Calculated properties

tetragonal Sr4La2AlInO2 (I4/mmm, #139), at the lattice parameters of Ca4La2AlInO2 by DFT-r2SCAN => mean nearest-neighbour distance 2.651 angstrom, mean bond length between the Sr site and its 2 nearest neighbours 2.428 angstrom
rhombohedral GaTe (gallium telluride) (R-3m, #166), at the lattice parameters of GaSe by HSE06+D3 => mean nearest-neighbour distance 2.478 angstrom, mean bond length between the Te site and its 3 nearest neighbours 2.573 angstrom
hexagonal BaSbSi (P-6m2, #187), at the lattice parameters of BaGeSi by DFT-r2SCAN => mean nearest-neighbour distance 2.840 angstrom, mean bond length between the Sb site and its 3 nearest neighbours 2.497 angstrom
Ga7AlS8 (P3m1), +1% uniaxial strain along [11-20], other dimensions held by r2SCAN+D3(BJ) => mean nearest-neighbour distance 2.325 angstrom, smallest first-neighbour distance of sulfur 2.308 angstrom, maximum distance from S to its first-shell neighbors 2.338 angstrom
SrGe2Te3 (P-3m1), on the lattice of SrSn2Te3 by DFT-r2SCAN => mean nearest-neighbour distance 3.215 angstrom, mean bond length between the Ge site and its 6 nearest neighbours 3.172 angstrom
beta-gallium(II) sulfide (P6_3/mmc, #194), under uniaxial strain of -2.25% in the [0001] direction, other dimensions fixed by r2SCAN+D3(BJ) => mean nearest-neighbour distance 2.323 angstrom, smallest first-neighbour distance of gallium 2.323 angstrom, maximum distance from Ga to its first-shell neighbors 2.427 angstrom
cubic Hf2Ru6B (Fm-3m, #225), at the lattice parameters of Nb2Ru6B by DFT-r2SCAN => mean nearest-neighbour distance 2.226 angstrom, mean bond length between the Hf site and its 12 nearest neighbours 2.795 angstrom
tetragonal Cd3Sn2SeTe4 (I4mm, #107), at the lattice parameters of Pb3Sn2SeTe4 by DFT-r2SCAN (remark: doubtful: a control may not isolate what it is meant to, or may not be quite as described) => mean nearest-neighbour distance 2.850 angstrom, mean bond length between the Cd site and its 6 nearest neighbours 3.107 angstrom
cubic NaScOsH6 (F-43m, #216), at the lattice parameters of NaLaOsH6 by DFT-r2SCAN => mean nearest-neighbour distance 1.913 angstrom, mean bond length between the Sc site and its 12 nearest neighbours 2.593 angstrom
Sn2V2CGe3 (Pmm2), on the lattice of Sn2Si2CGe3 by DFT-PBEsol => mean nearest-neighbour distance 2.304 angstrom, average V-site bond length (first coordination sphere) 2.254 angstrom
orthorhombic YAgS2 (Pmm2, #25), at the lattice parameters of YAgSe2 by DFT-r2SCAN => mean nearest-neighbour distance 2.674 angstrom, average S-site bond length (first coordination sphere) 2.810 angstrom
orthorhombic Ta4Nb4MnFe (Cmmm, #65), under uniaxial strain of +2.4% in the [010] direction, other dimensions fixed by DFT-r2SCAN => mean nearest-neighbour distance 2.754 angstrom, smallest first-neighbour distance of iron 2.711 angstrom, maximum distance from Fe to its first-shell neighbors 2.714 angstrom
rhombohedral Ga4BAs5 (R3m, #160), under uniaxial strain of +1% in the [11-20] direction, other dimensions fixed by DFT-r2SCAN => mean nearest-neighbour distance 2.337 angstrom, smallest first-neighbour distance of gallium 2.414 angstrom, maximum distance from Ga to its first-shell neighbors 2.455 angstrom
tetragonal Mo2Ru (I4/mmm, #139), at the lattice parameters of Ta2Ru by DFT-r2SCAN => mean nearest-neighbour distance 2.738 angstrom, mean bond length between the Mo site and its 14 nearest neighbours 2.958 angstrom
rhombohedral InGeSbSe4 (R3m, #160), [11-20], [0001] shear strain component = +2.25% by r2SCAN+rVV10 => mean nearest-neighbour distance 2.704 angstrom, smallest first-neighbour distance of indium 2.678 angstrom, maximum distance from In to its first-shell neighbors 2.903 angstrom
monoclinic GaAlBiSb (Cc, #9), [001], [010] shear strain component = +3% by DFT-r2SCAN => mean nearest-neighbour distance 2.682 angstrom, smallest first-neighbour distance of bismuth 2.725 angstrom, maximum distance from Bi to its first-shell neighbors 2.765 angstrom